Simulation summary

crystal, case, theory, remark, −k_B d ln k_des/d(1/T) of the gaseous product at 250 °C [eV], log10 of the pre-exponential factor for product desorption in s⁻¹ at 250 °C, common logarithm of k_des in s⁻¹ for the volatile product at 250 °C
a-HfO2 with a surface OH coverage of 6.7 per nm², "reaction O-H* + SiMe(NMe2)3 → O-SiMe(NMe2)2* + HNMe2 (SiMe(NMe2)3 = tris(dimethylamino)(methyl)silane), 1.19 nm² supercell, gas pressure 10 Pa", transition-state theory on r2SCAN+rVV10, not checked against measurements; one patch of a glass that a learned potential made, 0.44, 15.9, 11.7